Q: What does transition-state theory on RPBE with PBEsol's prefactor give for a single indium atom on the (10-10) face of ruthenium (remark: the same calculation in r2SCAN+rVV10 missed its lab check on barriers; the slab's magnetism may be an artefact)?
A: The k$_{hop}$,2 per path, second-easiest direction (T = 25 °C) is 33 s⁻¹, the k$_{hop}$,2 per path, second-easiest direction (T = 100 °C) is 4800 s⁻¹, the k$_{hop}$,2 per path, second-easiest direction (T = 250 °C) is 1.4e+06 s⁻¹ and the k$_{hop}$,2 per path, second-easiest direction (T = 400 °C) is 3.3e+07 s⁻¹.

Task: estimate the transition-state theory on r²SCAN+rVV10 result for a single H adatom on uncoated InP(110) (remark: this method missed its lab check on barriers).
Answer: k$_{hop}$,2 per path, second-easiest direction (T = 25 °C) 2.4e-10 s⁻¹, k$_{hop}$,2 per path, second-easiest direction (T = 100 °C) 9.6e-06 s⁻¹, k$_{hop}$,2 per path, second-easiest direction (T = 250 °C) 1.8 s⁻¹ and k$_{hop}$,2 per path, second-easiest direction (T = 400 °C) 1600 s⁻¹

Task: estimate the transition-state theory on RPBE with r²SCAN+rVV10's prefactor result for a single palladium atom on the (100) face of tungsten (remark: the same calculation in r2SCAN+rVV10 missed its lab check on barriers).
Answer: k$_{hop}$,2 per path, second-easiest direction (T = 25 °C) 21 s⁻¹, k$_{hop}$,2 per path, second-easiest direction (T = 100 °C) 3400 s⁻¹, k$_{hop}$,2 per path, second-easiest direction (T = 250 °C) 1.1e+06 s⁻¹ and k$_{hop}$,2 per path, second-easiest direction (T = 400 °C) 2.7e+07 s⁻¹